First-principles data

HSEsol predicts that In3AsSb2 (space group Cm, No. 8) has a D(E) averaged from about 0.4 eV below to about 0.4 eV above EF of 0.296 states/eV per atom.